We ran r²SCAN on AlPbZnZr [Pmmm] (biaxial ε∥ = -0.8%, (001) plane) and found that its first-shell Pb bond distance (max.) is 3.072 Å and its strain along the (001) plane normal is 0.938 %. We ran r²SCAN on Pb₃Sn₂Si₃ [Amm2] (biaxial ε∥ = -1.5%, (001) plane) and found that its first-shell Pb bond distance (max.) is 2.899 Å and its strain along the (001) plane normal is 1.445 %. We ran HSE06 on Pb₃Mg₂Se₃S₂ [Imm2] (uniaxial strain ∥ [100]: +1.5%) and found that its first-shell Pb bond distance (max.) is 3.212 Å and its mean transverse normal strain is -0.417 %. When beta-PbO [Pbcm] (-1.6% uniaxial strain along [001]) is calculated with HSE06+D3, the first-shell Pb bond distance (max.) is 2.435 Å and the mean transverse normal strain is 0.660 %. When PbZrBaO₅ [C2/c] (biaxial ε∥ = -1%, (100) plane) is calculated with HSE06, the first-shell Pb bond distance (max.) is 2.042 Å and the strain along the (100) plane normal is 0.345 %. We ran HSE06 on HgPb₅Se₆ [C2/m] (biaxial ε∥ = +1.5%, (001) plane) and found that its first-shell Pb bond distance (max.) is 3.245 Å and its strain along the (001) plane normal is -1.633 %. When caesium lead bromide [Cmcm] (uniaxial strain ∥ [100]: -2%) is calculated with HSE06, the first-shell Pb bond distance (max.) is 3.064 Å and the mean transverse normal strain is 0.595 %. When Pb₂GeMgTe₄ [Cmmm] (at 4 gigapascals) is calculated with r²SCAN, the first-shell Pb bond distance (max.) is 3.073 Å and the relative volume change is -7.339 %. When PbNb₅ [Cmmm] (biaxial ε∥ = +0.5%, (010) plane) is calculated with r²SCAN, the first-shell Pb bond distance (max.) is 3.515 Å and the strain along the (010) plane normal is -0.490 %. When PbHgAg₂S₂Te₂ [C2] (uniaxial strain ∥ [010]: +1%) is calculated with r²SCAN, the first-shell Pb bond distance (max.) is 2.899 Å and the mean transverse normal strain is -0.418 %. When SnGePb₆ [Pmm2] (at 1 gigapascals) is calculated with r²SCAN, the first-shell Pb bond distance (max.) is 2.966 Å and the relative volume change is -2.742 %. When Pb₈AgCuAu₂Ni₄ [C2/m] (at 2 gigapascals) is calculated with r²SCAN, the first-shell Pb bond distance (max.) is 2.899 Å and the relative volume change is -2.373 %. We ran HSE06 on lead(II) zirconate [P2₁/m] (uniaxial strain ∥ [010]: +1.2%) and found that its first-shell Pb bond distance (max.) is 2.333 Å and its mean transverse normal strain is -0.276 %. When PbSn4Se5 [C2/m] (+1.2% biaxial strain in the (001) plane) is calculated with r²SCAN, the first-shell Pb bond distance (max.) is 3.094 Å and the strain along the (001) plane normal is -0.816 %.